r²SCAN gives amorphous In-Ga-Sn oxide (In:Ga:Sn = 4:1:1) (remark: a learned potential made the glass) a mean bond length between In and O of 2.192 Å and a mean bond length between Sn and O of 2.087 Å.